[DFT-r2SCAN] FeNiPtCu (I-4m2): magnetisation = 0.98 T, spin polarisation at Fermi level = -44 %
[r2SCAN+rVV10] BaAlBi2 (P4/nmm): formation energy = -0.52 eV per atom
[DFT-r2SCAN] CaHf2Ir3 (P4/mmm): nearest neighbours (Hf–Ir) = 2.70 Å, nearest neighbours (Ca–Ir) = 3.12 Å
[DFT-r2SCAN] Pd2Pt3In (Fddd): volume = 15.7 Å³ per atom
[DFT-r2SCAN] Hf4PtAg (P4/mmm): permittivity at 633 nm (ε1) = 6.6, permittivity at 633 nm (ε2) = 20
[DFT-HSE06] Fe2ZnC (R3m): theoretical band gap = 0.00 eV
[r2SCAN+rVV10] (C4H8N10)Cl2·2H2O (P-1): mean electron effective mass = 11.00 electron masses
[DFT-r2SCAN] Cu8Zn3 (C2/m): bulk modulus = 147 GPa
[r2SCAN+rVV10] NiGe4 (P4/mmm): theoretical band gap = 0.00 eV
[DFT-r2SCAN] K2AgF3 (Immm): distance to the next valence band = 0.01 eV
[DFT-r2SCAN] Sn2(PO4)Cl (Ama2): quadrupole coupling size (Cl) = 4.91 MHz, highest NQR line (Cl) = 2.72 MHz
[r2SCAN+rVV10] KAgUTe3 (Cmcm): net magnetic moment = 0.00 μB per atom